Calculated properties

crystal	case	functional	result
Ru(CH3C(CH)C(CH2)CH3)/Ru(10-15)	-	rev-vdW-DF2	net Bader charge of the adsorbate -0.33 e; work function change upon adsorption at one adsorbate per 1.35 nm² -0.51 eV; highest adsorbate normal-mode frequency (harmonic approximation) 3037 cm⁻¹
Co(acac)2 adsorbed on α-cristobalite SiO2(101) with 4.9 single silanols per nm²	coverage 0.61 per nm², intact	r²SCAN+rVV10	net Bader charge of the adsorbate 0.08 e; vacuum level shift upon adsorption -0.65 eV; adsorbate spin magnetic moment from Hirshfeld partitioning (absolute value) 2.99 Bohr magnetons